Simulation summary

crystal; symmetry; method; ρ [g/cm3]; mean NN distance [Å]; lattice parameter a [Å]; lattice constant c [Å]; ⟨d_NN⟩ (Sc site, 4-fold coordination) [Å]
MgSc2SnN4; I-42m; r²SCAN; 4.209; 2.091; 4.869; 9.617; 2.096